First-principles data

At the r2SCAN+rVV10 level, the neutral S vacancy (site 2 of 3) in Ta2FeS6 (C2/m) (27-atom cell) shows an average outward breathing displacement of the defect's nearest neighbours of 0.086 Å and a largest displacement magnitude among host-lattice atoms of 1.341 Å.

According to DFT (r2SCAN), a neutral Mg vacancy in Mg4RhNi (I422) (24-atom cell) has an average outward breathing displacement of the defect's nearest neighbours of -0.019 Å and a largest displacement magnitude among host-lattice atoms of 0.174 Å.

At the DFT (r2SCAN) level, a neutral Al-on-Rh antisite (14-fold site) in AlGa2Rh4Y (R-3m) (32-atom cell) shows an average outward breathing displacement of the defect's nearest neighbours of 0.000 Å and a largest displacement magnitude among host-lattice atoms of 0.476 Å.

According to DFT (r2SCAN), the neutral Ag vacancy (site 3 of 5) in Sn3InAg12 (P4/mmm) (32-atom cell) has an average outward breathing displacement of the defect's nearest neighbours of -0.028 Å and a largest displacement magnitude among host-lattice atoms of 0.053 Å.

At the DFT (r2SCAN) level, a neutral In-on-Sc antisite (site 1 of 3) in InSc2N3 (P2/m) (24-atom cell) shows an average outward breathing displacement of the defect's nearest neighbours of 0.040 Å and a largest displacement magnitude among host-lattice atoms of 0.060 Å.

At the DFT (r2SCAN) level, a neutral Cu vacancy (next to 10 Cu and 2 Mg) in MgCu5 (R32) (24-atom cell) shows an average outward breathing displacement of the defect's nearest neighbours of -0.009 Å and a largest displacement magnitude among host-lattice atoms of 0.230 Å.

At the DFT (r2SCAN) level, a neutral Si-on-Pt antisite (site 2 of 3) in Y2Pt4Ge3Si (P-4m2) (30-atom cell) shows an average outward breathing displacement of the defect's nearest neighbours of 0.037 Å and a largest displacement magnitude among host-lattice atoms of 0.326 Å.

At the DFT (r2SCAN) level, the neutral vanadium vacancy (site 2 of 4) in AlV15 (Pm-3m) (32-atom cell) shows an average outward breathing displacement of the defect's nearest neighbours of -0.163 Å and a largest displacement magnitude among host-lattice atoms of 0.167 Å.

At the DFT (r2SCAN) level, the neutral Se vacancy in SnPb3S2Se2 (Cmmm) (32-atom cell) shows an average outward breathing displacement of the defect's nearest neighbours of -0.124 Å and a largest displacement magnitude among host-lattice atoms of 0.326 Å.

At the DFT (PBEsol) level, the neutral S vacancy (site 1 of 3) in Ge8S3Se4Te (Cm) (48-atom cell) shows an average outward breathing displacement of the defect's nearest neighbours of -0.092 Å and a largest displacement magnitude among host-lattice atoms of 0.129 Å.

At the DFT (PBEsol) level, the neutral Au vacancy (next to 1 Ag and 6 Ba) in AgAu2PdBa6 (R3) (30-atom cell) shows an average outward breathing displacement of the defect's nearest neighbours of 0.078 Å and a largest displacement magnitude among host-lattice atoms of 0.360 Å.

According to DFT (r2SCAN), a neutral Ga-on-Mg antisite (site 2 of 3) in GaCuMg6O8 (P4/mmm) (32-atom cell) has an average outward breathing displacement of the defect's nearest neighbours of 0.075 Å and a largest displacement magnitude among host-lattice atoms of 0.307 Å.

According to DFT (r2SCAN), a neutral Mg-on-Rh antisite in In2RhMg (Cmcm) (24-atom cell) has an average outward breathing displacement of the defect's nearest neighbours of 0.170 Å and a largest displacement magnitude among host-lattice atoms of 0.365 Å.

At the hybrid DFT (HSE06) level, the neutral S vacancy (next to 4 Pb and 2 Sn) in SnPb3S4 (P-1) (32-atom cell) shows an average outward breathing displacement of the defect's nearest neighbours of -0.062 Å and a largest displacement magnitude among host-lattice atoms of 0.244 Å.

At the DFT (r2SCAN) level, a neutral W-on-Nb antisite (next to 8 Nb) in WNb5 (Cmmm) (24-atom cell) shows an average outward breathing displacement of the defect's nearest neighbours of -0.029 Å and a largest displacement magnitude among host-lattice atoms of 0.038 Å.

According to DFT (r2SCAN), a neutral Sn vacancy (site 1 of 3) in Sr2Pd3InSn4 (P-4m2) (30-atom cell) has an average outward breathing displacement of the defect's nearest neighbours of 0.012 Å and a largest displacement magnitude among host-lattice atoms of 0.137 Å.